## Mg3ZrAu2 in Pmc21, #26, (110) face, 4.0 Å thick
DFT-PBEsol results
mean nearest-neighbour distance: 2.724 Å
height difference between the highest and lowest nuclei in the film: 3.306 Å
shortest nearest-neighbor distance: 2.631 Å

## V7Cr in I4/mmm, #139, (100) face, 8.3 Å thick
DFT-HSE06 results
electronic DOS in a window of about ±0.2 eV centered on the Fermi energy: 0.934 states/eV per atom

## Sc3In2Ga2N7 in R3m, #160, Si-on-N substitution (site 3 of 7), 14.3% Si doping
DFT-PBEsol results
remark: doubtful
net spin magnetic moment per cell: 0.116 μB
largest atomic spin magnetic moment: 0.019 μB

## ZrNbGa in I4/mmm, (100) surface, 7.6 Å film
DFT-PBEsol results
calculated VBM–CBM gap: 0.00 eV

## Mo3VSe8 in Pmm2, #25, neutral Mo vacancy (site 3 of 3), 24-atom supercell
r2SCAN+rVV10 results
average outward breathing displacement of the defect's nearest neighbours: -0.018 Å
maximum change in position of a host atom: 0.027 Å

## La6In2C in Fm-3m, #225, Cd-on-In substitution, substituted fraction x = 1/8
vdW-DF2 results
remark: doubtful: it includes the strain energy of another functional's geometry
substitution energy E_sub: 0.53 eV

## Ba2F2BrI in P4mm, #99
DFT-HSE06 results
calculated maximum gap around the Fermi energy: 5.481 eV
calculated ε(lowest unoccupied) − ε(highest occupied): 5.481 eV

## Sc2ZrAl5 in I4/mmm
mBEEF results
electronic DOS in a window of about ±0.2 eV centered on the Fermi energy: 0.485 states/eV per atom